Formula, Symmetry, Case, Theory, Remark, Result
4H-silicon carbide, P63mc, "point defect Au_i, minimum-energy configuration at every charge state", HSE06, not checked against measurements, "V_rel (q = +1, E_F = VBM) 17.5 Å^3; V_rel (q = +1, E_F = CBM) 17.9 Å^3; linear strain dependence of the formation energy under in-plane biaxial tension on (001), defect charge +1, Fermi level pinned at the valence band edge -486 meV/%; dE_f/dε for uniaxial stress ∥ [100] (ε > 0 in tension, q = +1, E_F = E_VBM, min. over orientations) -195 meV/%; strain coefficient of the formation energy (tension positive) for uniaxial loading along [100] with free lateral relaxation, most positive over orientations, charge +1, Fermi level at E_V -191 meV/%"
fcc gold, -, "(Co_Au + V_Au) complex, in the lowest-energy configuration along its migration path", PBEsol, a rival form or path lies close; this method missed its lab check, trace of the relaxation volume tensor -12.0 Å^3